When GaSe (phase not stated) is measured, the hole mass is 0.5 m_e (density-of-states, approximate value, p-type, Hall constant).
Task: estimate the r2SCAN result for 3R-GaSe (+2.4% biaxial strain in the (0001) plane, other dimensions held).
Answer: mh* (harmonic average over directions) 0.295 m₀

Q: What does HSE06 give for Ga3AsSb2 in Imm2 (on the lattice of In3AsSb2) (remark: doubtful: the step to a band edge, which was taken from another method's bands, may not hold here)?
A: The calculated E_gap is 0.00 eV.

Task: estimate the GFN1-xTB (tight binding) result for trigonal CdBi4Te7 in P-3m1 (remark: without LO-TO splitting).
Answer: maximum zone-center phonon frequency (no LO-TO splitting) 184 1/cm

Q: What does PBE give for orthorhombic HfTaNbN3 in Imm2 (+3.6% uniaxial strain along [001])?
A: The cell length a is 3.091 Å, the unit-cell parameter b is 4.402 Å, the unit-cell parameter c is 9.986 Å, the ρ is 12.08 g/cm^3, the mean nearest-neighbour (NN) spacing is 2.201 Å and the distance from nitrogen to the closest atom in its first coordination shell is 2.179 Å.